With r2SCAN, we obtain for a Si dangling bond (backed by three O) with added Cl near the interface of SiO2 on Si(110) (at a depth of 4.3 Å in amorphous SiO2 from interface 2) (remark: one site in one model; shallow levels aren't counted; a lower structure may be missing) a most stable charge state over the full Si bandgap of 0.00 e.